An O atom (in CH4AlO; bonded to H and Al, and to Hf of the surface; accepting an H bond from O, donating an H bond to O) of the adsorbed product of the step O-AlMe2* + H2O → O-AlMe(OH)* + CH4 (earlier: AlMe3 monomer binds at O-H and loses Me as CH4) on amorphous HfO$_{2}$ surface at a coverage of 6.7 OH per nm² (coverage = 0.84/nm2) was studied in PBEsol ΔSCF on r2SCAN+rVV10 geometries (remark: its lab check passed, but had no case like this; one small patch, and a learned potential made the glass; the product may have lower forms), where its O 1s BE (vs. E$_{vac}$ of the adsorbate-free surface, one-point calibration to experiment) equals 536.47 eV and its O 1s binding energy shift relative to the substrate peak equals 1.96 eV. Si$_{3}$H$_{8}$(a) → SiH$_{3}$SiH$_{2}$(a) + SiH$_{3}$(a) on Si-terminated NiSi$_{2}$(111) with 1.7 adsorbed PF$_{3}$ per nm² (supercell area of 1.15 nm²) was studied in optB88-vdW//rev-vdW-DF2 (remark: the same calculation in rev-vdW-DF2 missed its lab check on clean surfaces' barriers; any barrier to entering the layer is left out; only an estimate, as no saddle converged), where its E$_{TS}$ relative to the gas-phase reactant equals 0.17 eV. Pb single atom on defective free-standing 1H-WSe$_{2}$ monolayer with a seven-atom vacancy (1 W + its 6 Se neighbours) was studied in RPBE on r2SCAN+rVV10 geometries (remark: the same calculation in r2SCAN+rVV10 missed its lab check; the empty opening is metastable), where its E$_{b}$ at the lowest-energy site, relative to the free atom (positive = bound) equals 5.39 eV and its energy of the lowest-energy site referenced to the adatom on the pristine sheet equals -4.97 eV. Within DD-PBE0 on HSE06 geometries, O on P's site next to interstitial H in zinc-blende GaP (space group F-43m) (charge +1, spin 1/2, about Cs symmetry, nucleus: Ga with 1 H at 2.19 Å and 3 P at 2.33 to 2.34 Å, with the most spin) (remark: this charge is never the stable one; the isotropic part lacks core polarization) is found to have a Fermi contact term for ⁶⁹Ga of 672 MHz and a ⁶⁹Ga anisotropic hyperfine parameter b (A∥ = a + 2b) of 94.7 MHz.